Computed values

When interstitial O2 in a-InGaZnO with In:Ga:Zn = 5:1:3 (at a site beside a void where it rests at charge 0 as a triplet O2 molecule, with O bonded to Zn at 2.40 Å, In at 2.62 Å, and O bonded to no metal) is calculated with HSE06 (relaxed in HSE06) (remark: a learned potential made the glass; not checked against measurements, and a related check on crystals missed; one site in one model), the (0/-2) CTL below the CBM is 0.47 eV, the (0/-1) CTL below the CBM is 0.52 eV and the (-1/-2) CTL below the CBM is 0.41 eV.
We ran HSE06 ΔSCF on an O atom (bonded to 2 Al at 1.76 to 1.78 Å with an angle of 126°; 1.0 Å into the amorphous Al2O3 from the interface) in a stack of amorphous Al2O3 on β-Ga2O3(-201) (remark: atoms' shifts narrowly missed their lab check; one small model of the interface; the glass has partly ordered; includes this model's interface dipole) and found that its O 1s core-electron binding energy (CEBE) minus its mean inside the β-Ga2O3 is -0.20 eV.
We ran rev-vdW-DF2//r²SCAN+rVV10 on the reaction [C4H11O3P]* + Ru(tmm)(CO)3 → [C4H11O3P]Ru(tmm)(CO)2* + CO (Ru(tmm)(CO)3 = tricarbonyl(trimethylenemethane)ruthenium) at a full inhibitor layer of butylphosphonic acid (bound by BuPO3H2 + OH* → PC4H10O3* + H2O; 3.4 per nm²) on amorphous TiO2 surface with an OH density of 4.1 nm⁻² (1.46 nm² of surface per supercell) (remark: not checked against measurements; one patch of a glass that a learned potential made) and found that its reaction energy with the products still adsorbed, referenced to the separated reactants is 0.76 eV.
When the reaction Ti(N(CH3)2)(Cp)* → Ti(N(CH3)2)* + (Cp)* on N/Ti-terminated TiN(100) is calculated with harmonic transition-state theory on rev-vdW-DF2 (remark: this method missed its lab check on barriers), the log10(kf/s⁻¹) at 200 °C is -13.8, the log10(kf/s⁻¹) at 300 °C is -9.0, the log10(kf/s⁻¹) at 400 °C is -5.6 and the log10 of the site-normalized backward rate constant in s⁻¹ at unit coverages, 300 °C is 7.9.
When a vacancy on the Zn sublattice in ZnO (zinc oxide) (net magnetization 1 μB (q = -1), 0 μB (q = -2)) is calculated with HISS, the mass-weighted lattice relaxation ΔQ between the -1 and -2 charge states is 2.64 amu^½ Å and the ΔR_max between charge states -1 and -2 is 0.18 Å.
When the reaction Si-O + H2O → Si-OH + H-O of one molecule with one Si-O bond in amorphous Si44O66 cell representing SiOₓ at x = 1.5 (for one representative 1.63 Å Si–O bond, attacked Si coordinated by 4 O, leaving O by 2 Si, Si–O–Si angle 156°) is calculated with rev-vdW-DF2 on r²SCAN+rVV10 geometries (remark: the same calculation in r2SCAN+rVV10 missed its lab check on reaction energies; the glass is a bond-switching model), the ΔE_rxn (vs. free molecule + empty glass, negative = favourable) is 0.46 eV.
We ran r²SCAN with a full core hole on an O atom (neighbours Zn at 2.10 Å (which has 6 O), In at 2.11 Å (6 O), In at 2.20 Å (5 O), In at 2.28 Å (6 O)) in amorphous In-Ga-Zn oxide (In:Ga:Zn = 2:1:2) (defect-free, quenched sample 4, 1 eV broadening, energy scale calibrated to ZnO's measured peak) (remark: such values missed their lab check; a learned potential made the glass) and found that its energy of the 5th of 5 peaks in the oxygen K-edge X-ray absorption spectrum is 546.5 eV.
When a top Hf atom (originally bonded to 4 O and 3 Cl) carrying 2 CH3CN on chlorinated monoclinic HfO2(-111), with 9.2 Cl per nm² (1.31 nm² cell) is calculated with r²SCAN+rVV10 (remark: a state may be metastable; includes the strain of a crowded layer), the Hf Bader charge is 2.54 e, the total ligand charge from Bader analysis is 0.10 e, the outward atomic displacement of Hf is 4.79 Å, the d_min(Hf–surface) is 2.55 Å and the residual coordination number of the Hf atom to the surface is 1.